DFT results

r²SCAN gives Nb<sub>2</sub>Hf<sub>3</sub>N<sub>5</sub> (R-3m) a density of states within about 0.2 eV of the Fermi energy of 0.335 states/eV per atom.